CH3CCHC adsorbed on the Al/Ir-terminated IrAl(110) surface / rev-vdW-DF2 / shortest bond from adsorbate C to surface Ir: 1.80 Å / longest C-C bond length within the adsorbate: 1.50 Å / longest C-H bond length within the adsorbate: 1.11 Å
cyclo[C(CH3)N(CH3)SiN(CH3)]* on Ir(111) / rev-vdW-DF2 / shortest bond from adsorbate C to surface Ir: 2.15 Å / shortest bond from adsorbate N to surface Ir: 2.12 Å / shortest bond from adsorbate Si to surface Ir: 2.33 Å / C-C bond length within the adsorbate: 1.51 Å / longest C-N bond length within the adsorbate: 1.51 Å / N-Si bond length within the adsorbate: 1.87 Å
CH3NCH2 adsorbed on Si-terminated IrSi(011) (axes b < a < c) / rev-vdW-DF2 / shortest bond from adsorbate C to surface Ir: 2.17 Å / shortest bond from adsorbate N to surface Si: 1.72 Å / longest C-H bond length within the adsorbate: 1.12 Å / C-N bond length within the adsorbate: 1.45 Å